crystal & system & functional & height of its centre of mass above the sheet's mid-plane [Å] & lateral COM distance from the defect centre [Å] & molecular tilt angle relative to the sheet normal [degrees] & Bader charge of the molecule [e] & shortest intermolecular H···H separation between guest and sheet [Å] & H-H internuclear distance in the molecule [Å] \\
\hline
one H2 molecule on free-standing monolayer h-BN with a 16-atom hole (four rings, fused as in pyrene) whose 10 rim atoms each carry one H & the relaxed defect's two sides differ, and one is called the upper, in its physisorption well on the upper side & r2SCAN+rVV10 & 0.05 & 1.01 & 13 & 0.00 & 2.69 & 0.745 \\